crystal  space group  theory  remark  result  measured
Lu2PuO6  Immm, no. 71  r2SCAN shifted to the HSE06 gap  -  na(589 nm) 2.79; index of refraction along b at a wavelength of 589 nm 2.77; n (E ∥ c, λ = 589 nm) 3.08  -
MgRhF5  C2/c  r2SCAN with spin–orbit coupling  -  r2SCAN gap with SOC 1.70 eV  -
KCu2HfBr8  P-1, no. 2  r2SCAN+U+rVV10  -  ⟨V_Bader⟩(K) 22.7 Å3; ⟨V_Bader⟩(Cu) 14.9 Å3; ⟨V_Bader⟩(Hf) 12.5 Å3; ⟨V_Bader⟩(Br) 36.2 Å3  -
Ba2Ca2Bi2O  I4/mmm, no. 139  hybrid DFT (HSE06)  -  calculated minimum direct band gap 0.86 eV; calculated Eg^SOC 0.26 eV; calculated direct band gap with SOC 0.26 eV  -
Y3ScAu2  Pmc21, no. 26  DFT (r2SCAN)  -  avg. Bader charge (Y) 1.49 e; avg. Bader charge (Sc) 1.37 e; avg. Bader charge (Au) -2.92 e  -
Sr10Mg5W2Mo3O30  C2/m  hybrid DFT (HSE06)  -  calculated Eg^SOC 3.57 eV  -
CrRhO4  Cmmm  r2SCAN+U  -  plasma frequency 2.24 eV; root-mean-square Fermi velocity 3.17 ×10⁵ m/s; figure of merit ρ0λ 32.5 ×10⁻¹⁶ Ω m²; smallest principal plasma frequency 2.16 eV; maximum plasma energy ħω_p 2.40 eV; electrical resistivity times electron mean free path (ρ·λ) for transport along the best axis 30.4 ×10⁻¹⁶ Ω m²  -
AgZn4Sn  F-43m, no. 216  DFT (r2SCAN)  -  bulk modulus B 77 GPa  -
RbAgSe  P-6m2  r2SCAN+rVV10  -  me* (DOS) 0.13 m_0; effective conduction band density of states (300 K) 1.1e+18 per cm³; energy of the next conduction band above the lowest one 2.79 eV; hole effective mass 0.46 m_0; hole DOS effective mass 1.3 m_0; effective density of states for holes at T = 300 K 3.7e+19 per cm³  -
BaAgSi2  Cmcm, no. 63  DFT (r2SCAN)  -  Ba-5d N(EF) per eV per Ba atom 0.38; Ag-4d N(EF) per eV per Ag atom 0.070; Si-3p N(EF) per eV per Si atom 0.37  -
Sc4PdGa  Cm, no. 8  DFT (r2SCAN)  -  plasma frequency 2.24 eV; root-mean-square Fermi velocity 2.33 ×10⁵ m/s; figure of merit ρ0λ 26.6 ×10⁻¹⁶ Ω m²; smallest principal plasma frequency 1.12 eV; maximum plasma energy ħω_p 3.36 eV; electrical resistivity times electron mean free path (ρ·λ) for transport along the best axis 13.6 ×10⁻¹⁶ Ω m²  -
Cs3TbDy2Se6  C2/m, no. 12  r2SCAN+rVV10  4f levels left out  E above hull 3 meV atom⁻¹; volumetric mass density 5.89 g/cm³  -
Li2CaCdSb2  Pmc21, no. 26  r2SCAN shifted to the HSE06 gap  -  na(589 nm) 4.10; index of refraction along b at a wavelength of 589 nm 4.31; n (E ∥ c, λ = 589 nm) 4.01  -
C5H4N2O5Pb  P21/c, no. 14  r2SCAN+rVV10 shifted to the HSE06 gap  -  direct absorption edge (α = 1 μm⁻¹) 4.59 eV; calculated excess of the optical onset over the energy gap 0.03 eV; direct absorption edge (α = 10 μm⁻¹) 4.77 eV; α at 589 nm (direct transitions only) 0.00 per μm; ideal PCE at 0.5 μm absorber thickness (direct transitions only) 0.0 %  -
Ti4CN2  Cmcm, no. 63  DFT (r2SCAN)  -  avg. Bader charge (Ti) 1.46 e; avg. Bader charge (C) -2.07 e; avg. Bader charge (N) -1.89 e  -
Ba2Ca2Bi2Se  I4/mmm  r2SCAN+rVV10  -  valence-band separation Ev1 − Ev2 0.00 eV  -
BaCaGa4O8  Imm2, no. 44  DFT (r2SCAN)  -  O 2p electron count per atom (filled states) 5.1; VBM-referenced center of mass of the occupied O 2p partial DOS -1.57 eV  -
FePd2Cu2  C2/m  DFT (r2SCAN)  -  enthalpy of formation -0.09 eV per atom  -
SrCoNpO5  C2/c  r2SCAN+U  -  calculated E_gap 1.56 eV  -
WNiPt2  Pmmm, no. 47  DFT (r2SCAN)  -  plasma frequency 6.03 eV; root-mean-square Fermi velocity 5.36 ×10⁵ m/s; figure of merit ρ0λ 7.65 ×10⁻¹⁶ Ω m²; smallest principal plasma frequency 5.04 eV; maximum plasma energy ħω_p 7.33 eV; electrical resistivity times electron mean free path (ρ·λ) for transport along the best axis 5.44 ×10⁻¹⁶ Ω m²  -
SrVO3Cl  Pnma, no. 62  DFT (r2SCAN)  -  pressure derivative of the band gap -38.6 meV/GPa; calculated V(dE_g/dV) 2.45 eV; calculated dE_g^dir/d ln V 2.45 eV; bulk modulus 63.5 GPa  -
LaMgPdAg  R3m  DFT (r2SCAN)  -  ⟨V_Bader⟩(La) 23.8 Å3; ⟨V_Bader⟩(Mg) 7.9 Å3; ⟨V_Bader⟩(Pd) 31.1 Å3; ⟨V_Bader⟩(Ag) 29.1 Å3  -
BaRu2Ga2C  P4/mmm, no. 123  DFT (r2SCAN)  -  Ru quadrupolar coupling magnitude 39.1 MHz; highest Ru NQR frequency 10.9 MHz; EFG Vzz (Ga) -0.84 ×10²¹ V/m²; asymmetry parameter of the electric field gradient at Ga 0.00; Ga quadrupolar coupling magnitude 3.46 MHz; highest Ga NQR frequency 1.73 MHz  -
MgAl  I41/a, no. 88  DFT (r2SCAN)  -  calculated E_gap 0.00 eV  MgAl (phase not stated): band gap = 0 eV (metallic, no gap)